DFT results

Compound	Case	Functional	Remark	Mean bond length of OH bound to 3 cations (at the surface) [Å]	Mean Bader charge of OH bound to 3 cations (at the surface) [e]	Mean bond length of H2O bound to 1 cation (at the surface) [Å]	Mean Bader charge of H2O bound to 1 cation (at the surface) [e]
unsupported (-101) nanosheet comprising 8 cationic layers of m-ZrO2 (P21/c)	HF coverage of 3 per 35 Å² on each side	r²SCAN+rVV10	not checked against measurements	2.31	-0.69	2.26	0.05